DFT results

V$_{3}$W$_{3}$Mo$_{2}$ in Immm, (100) surface, thickness t = 6.1 Å; hybrid DFT (HSE06); work function 4.05 eV
CsLiHgF$_{6}$ in P312; DFT (PBEsol); formation energy -1.79 eV/atom
PtAu$_{4}$Ag in Cmc2$_{1}$, neutral $\mathrm{V_{Ag}}$ center, 36-atom cell, chemical potentials of the pure elements; DFT (PBEsol); formation energy 0.99 eV
MnPt3O8 in R-3m, sheet, 1 layer; optB88-vdW (remark: not the ground state); electron affinity 6.30 eV
CrB4 in Immm, N substituting for B, 1 in 24; DFT (PBEsol); density of states within about 0.4 eV of the Fermi level 0.149 states/eV per atom
BaSbO3 in R-3; rMS-RPBEl; formation energy -1.90 eV/atom
Ga3As2Sb in P-4m2, neutral As-on-Sb antisite, 24-atom cell, from the pure elements; PET-MAD-S 1.6 (machine-learned potential); formation energy -0.46 eV
YCuO$_{3}$ in Pnma, (100) surface, thickness t = 6.2 Å; HSE12; calculated smallest direct gap 2.347 eV
PdTl$_{2}$F$_{6}$ in P$\bar{3}$m1, (10$\bar{1}$0) surface, thickness t = 10.2 Å; HISS (remark: doubtful: it includes the strain energy of another functional's geometry); surface energy 0.11 J/m2
La$_{2}$ScRh$_{4}$P$_{3}$ in P$\bar{4}$m2, $\mathrm{As_{P}}$ center (8-fold site), sublattice concentration 1/12; hybrid DFT (HSE06) (remark: doubtful: it includes the strain energy of another functional's geometry); substitution energy 0.02 eV
Pt3S2Se2Te2 in Cm, neutral Te vacancy (site 2 of 2), 36-atom cell, from the pure elements; r2SCAN+rVV10 (remark: doubtful: it includes the strain energy of another functional's geometry); formation energy 2.01 eV
SrCaAg$_{4}$Ge$_{2}$S$_{8}$ in P222; DFT (PBEsol); median energy of the optical transitions 4.812 eV; energy of mixing from SrAg2GeS4 and CaAg2GeS4 in the I222 structure 1.487 meV/atom
LaY$_{2}$IrO$_{7}$ in Cmcm; DFT (r2SCAN); density 7.042 g/cm³; mean distance to the nearest neighbour 2.089 Å; lattice constant a 10.59 Å; lattice constant b 7.401 Å; lattice constant c 7.472 Å; mean distance from La to its 4 nearest neighbours 2.401 Å
Hf$_{2}$Au$_{2}$In in P4$_{2}$/mnm, (101) surface, thickness t = 10.2 Å; PET-OMat-S (machine-learned potential); surface energy 1.37 J/m2
HfAg$_{5}$ in P4/mmm; DFT (PBEsol); density of states within about 0.4 eV of the Fermi level 0.487 states/eV per atom; shear modulus (Hill average) 36.25 GPa; Young's modulus (Hill average) 98.70 GPa; elastic constant C11 155.3 GPa; elastic constant C12 89.51 GPa; elastic constant C13 107.2 GPa
Ta$_{2}$Au in P$\bar{1}$; DFT (r2SCAN); volume 17.8 Å³/atom
Mn$_{2}$CoAl in P4mm; SevenNet-l3i5 (machine-learned potential); formation energy -0.24 eV/atom
Sc$_{2}$H$_{2}$ClBr$_{3}$ in P3m1, $\mathrm{Te_{Br}}$ center (site 3 of 3), sublattice concentration 1/12; MACE-MPA-0+D3(BJ) (machine-learned potential); substitution energy 2.42 eV
GaAl4P2Sb2As in C2; B3LYP (remark: doubtful: it includes the strain energy of another functional's geometry); energy of mixing from GaAl4P2As3 and GaAl4P2Sb3 in the Imm2 structure 13.87 meV/atom
Cd$_{2}$ZnS$_{3}$ in Cm; hybrid DFT (HSE06); onset of strong absorption (10 per μm) 3.693 eV; reflectance at 589 nm 18.35 %; refractive index at 589 nm 2.499; extinction coefficient at 589 nm 0.004; refractive index at 193 nm 2.958; extinction coefficient at 193 nm 1.530
Sc3Au2Ga4 in C2/m, Si substituting for Ga (next to 1 Au and 2 Ga), 1 in 16; SevenNet-l3i5 (machine-learned potential); substitution energy -0.16 eV
BeGaSiN$_{3}$ in Cc; DFT-LDA; volume 9.2 Å³/atom
Y2TaNbN4O2 in Pm; DFT (r2SCAN); hole mass (harmonic mean over directions) 0.929 m_e; shear modulus (Hill average) 71.98 GPa; Young's modulus (Hill average) 190.6 GPa; energy of mixing from YNbN2O and YTaN2O in the Pmc21 structure 0.448 meV/atom; Poisson's ratio (Hill average) 0.324; longitudinal speed of sound in a polycrystal 6.343 km/s
Cd$_{2}$SPo in I$\bar{4}$2d, $\mathrm{Se_{Po}}$ center, sublattice concentration 1/8; hybrid DFT (HSE06) (remark: doubtful: it includes the strain energy of another functional's geometry); substitution energy -0.69 eV
CuBiO$_{3}$, (100) film, thickness ≈ 10 Å, indices referred to the ordered cell; DFT (r2SCAN); density of states within about 0.2 eV of the Fermi level 0.448 states/eV per atom
ZnLuAlSeTe3 in P1; HSE12; calculated band gap 2.10 eV
zinc metagermanate in Pnma, (100) surface, thickness t = 7.6 Å; DFT (r2SCAN); surface energy 1.22 J/m2
Ba$_{3}$In$_{3}$Ga$_{2}$ in P6$_{3}$/mmc, neutral $\mathrm{V_{In}}$ center, 32-atom cell, chemical potentials of the pure elements; hybrid DFT (HSE06) (remark: doubtful: it includes the strain energy of another functional's geometry); formation energy 1.62 eV
Y6P5As in C2/m, neutral Ar interstitial, 36-atom cell; DFT (r2SCAN); largest shift of a host atom 0.256 Å
MoReS$_{3}$Se in P2/m, sheet, layer count 1; HSE06+D3(BJ); density of states within about 0.2 eV of the Fermi level 0.417 states/eV per atom
IrPtNi2Al4 in I4mm, (100) surface, 4.1 Å film; MACE-MPA-0 (machine-learned potential); surface energy 1.60 J/m2
ZrNbSi$_{2}$Bi$_{2}$ in P4mm; DFT-LDA; density of states within about 0.4 eV of the Fermi level 0.367 states/eV per atom